DFT results

compound & space group & method & isotropic aggregate V$_P$ [km/s] & transverse acoustic velocity v$_T$ in polycrystalline form [km/s] & Debye temperature Θ$_D$ from the average sound velocity [K] \\
\hline
rock-salt GeS & Fm$\bar{3}$m & PET-MAD-S 1.6 (machine-learned potential) & 4.900 & 2.883 & 351.1 \\